Simulation summary

Within r²SCAN, an In atom (with a share of the trapped electrons; neighbours O at 2.08, 2.10 and 2.11 Å; nearest metal In at 2.95 Å; 6.15 Å from the defect) at an O vacancy holding one H (charge -1; as H on metal; the missing O was bonded to 3 In; nearest metals In at 1.9 Å, In at 2.0 Å, In at 2.2 Å, Zn at 3.0 Å and In at 3.1 Å) in amorphous InGaZnO4 (remark: not checked against measurements; a learned potential made the glass; it may ionize in a larger cell; metals trap two of the electrons, and in HSE06 such forms are almost never as stable as charge +1; without the cell's charged background, about 0.2 eV higher per unit of positive charge; with the core hole its sign may differ) is found to have an initial-state ΔBE(In 1s) vs. the In mean in the defect-free film of 0.06 eV and a ΔE_B(In 1s, initial state) with respect to the same site in the defect-free cell of -0.09 eV.